Calculated properties

Compound & Space group & Case & Theory & Result \\
\hline
SnTa2TeO10 & P1 & (010) surface & r2SCAN & specific surface energy 1.1 J/m^2 \\
tetragonal TaRe$_2$C & I4/mmm & - & r2SCAN & total magnetic moment per atom 0.0 μB/atom \\